{"compound": "ordered In0.25Ga0.75Te", "space_group": "No. 156", "system": "In-site Pb, 1/4 substitution", "method": "optB88-vdW", "remark": "doubtful: it includes the strain energy of another functional's geometry", "ΔE_sub [eV]": 0.9}
{"compound": "LiCd5O3F5", "space_group": "No. 160", "system": "Cd-site Ga (next to 1 F and 3 O), 1/10 substitution", "method": "DFT-LDA", "remark": "doubtful: it includes the strain energy of another functional's geometry", "ΔE_sub [eV]": -1.5}
{"compound": "titanium chromium boride (TiCrB4)", "space_group": "No. 191", "system": "Ti-site Hf, 1/4 substitution", "method": "SCAN", "remark": "doubtful: it includes the strain energy of another functional's geometry", "ΔE_sub [eV]": 0.4}
{"compound": "ordered Cs0.5Rb0.5InTe2", "space_group": "No. 5", "system": "Te-site P (site 2 of 2), 1/16 substitution", "method": "MACE-MPA-0 (machine-learned potential)", "ΔE_sub [eV]": 1.4}
{"compound": "Hf2Ru2AsP", "space_group": "P-6", "system": "Pb substituting for As (next to 6 Hf and 3 Ru), 1 in 6", "method": "PET-OMat-S (machine-learned potential)", "ΔE_sub [eV]": 3.0}
{"compound": "Zr8C3N5", "space_group": "Cm", "system": "B substituting for C (site 2 of 3), 1 in 9", "method": "GGA-PBEsol", "ΔE_sub [eV]": 0.9}
{"compound": "wurtzite MgO", "system": "Mg-site Ga, 1/18 substitution", "method": "GGA-PBEsol", "ΔE_sub [eV]": 3.1}
{"compound": "intermetallic Nb3Al5", "space_group": "No. 47", "system": "Al-site Hg (site 1 of 4), 1/20 substitution", "method": "SevenNet-l3i5 (machine-learned potential)", "ΔE_sub [eV]": 1.0}
{"compound": "Sn3Ge2SiN8", "space_group": "Imm2", "system": "Bi substituting for Ge, 1 in 4", "method": "GGA-PBE", "ΔE_sub [eV]": 2.9}
{"compound": "Ga5AlN5P", "space_group": "R3", "system": "Sn substituting for Ga (site 2 of 3), 1 in 10", "method": "GGA-PBEsol", "ΔE_sub [eV]": 2.7}
{"compound": "magnesium tin arsenide (MgSnAs2)", "space_group": "No. 160", "system": "Mg-site In, 1/7 substitution", "method": "PET-OMAD-S (machine-learned potential)", "ΔE_sub [eV]": 0.2}
{"compound": "titanium niobium nitride (Ti2NbN3)", "space_group": "No. 139", "system": "Nb-site Bi, 1/5 substitution", "method": "TPSS", "remark": "doubtful: it includes the strain energy of another functional's geometry", "ΔE_sub [eV]": 7.3}
{"compound": "titanium tantalum carbide (TiTaC2)", "space_group": "No. 166", "system": "Ti-site vanadium, 1/7 substitution", "method": "PET-OMat-S (machine-learned potential)", "ΔE_sub [eV]": 1.2}
{"compound": "potassium tantalum oxide (K3TaO8)", "space_group": "No. 121", "system": "K-site Na (8-fold site), 1/6 substitution", "method": "PET-OMAD-S+D3(BJ) (machine-learned potential)", "ΔE_sub [eV]": 0.6}
{"compound": "SnBiSbSe4", "system": "Bi-site Ge in a sheet, 1/4 substitution", "method": "PBE+D3(BJ)", "remark": "doubtful: it includes the strain energy of another functional's geometry", "ΔE_sub [eV]": 0.7}
{"compound": "aluminum selenide (AlSe)", "space_group": "No. 187", "system": "Se-site S (site 2 of 2), 1/16 substitution", "method": "r2SCAN+rVV10", "remark": "doubtful: it includes the strain energy of another functional's geometry", "ΔE_sub [eV]": -0.4}
{"compound": "ordered Hf0.5Zr0.5", "space_group": "No. 187", "system": "Hf-site Mo, 1/18 substitution", "method": "PET-MAD-S 1.6 (machine-learned potential)", "ΔE_sub [eV]": 1.2}
{"compound": "ordered Ga0.6Al0.4P0.6As0.4", "space_group": "No. 8", "system": "Ga-site Si (next to 4 As), 1/9 substitution", "method": "GGA-PBEsol", "ΔE_sub [eV]": 1.4}
{"compound": "ordered TiTa0.5Nb0.5Ru2", "space_group": "No. 166", "system": "Nb-site W, 1/4 substitution", "method": "PET-OMat-S (machine-learned potential)", "ΔE_sub [eV]": 1.0}
{"compound": "V2Si3C5", "space_group": "No. 156", "system": "Si-site Sb (site 2 of 3), 1/12 substitution", "method": "PET-OMat-S (machine-learned potential)", "ΔE_sub [eV]": 3.2}
{"compound": "Cd2HgS2Te", "space_group": "No. 156", "system": "S-site Cl (next to 3 Cd and 1 Hg), 1/8 substitution", "method": "MACE-MPA-0 (machine-learned potential)", "ΔE_sub [eV]": -0.4}
{"compound": "intermetallic LiAg2Ga", "space_group": "No. 225", "system": "Ag-site Pd, 1/16 substitution", "method": "DFT-LDA", "remark": "doubtful: it includes the strain energy of another functional's geometry", "ΔE_sub [eV]": -0.8}
{"compound": "D022 TaAl3", "system": "Ta-site Ti, 1/9 substitution", "method": "PET-OMat-S (machine-learned potential)", "ΔE_sub [eV]": -0.3}
{"compound": "ordered Ga0.25Al0.75N", "space_group": "No. 215", "system": "Al-site Pb, 1/12 substitution", "method": "DFT-LDA", "remark": "doubtful: it includes the strain energy of another functional's geometry", "ΔE_sub [eV]": 6.8}